{"formula": "monoclinic W-Ni-Pt compound WNiPt₃", "sg": "Cm", "xc": "SCAN", "remark": "doubtful: it includes the strain energy of another functional's geometry", "energy of mixing from WNi4 and WPt4 in the I4/m structure [meV/atom]": -64.75}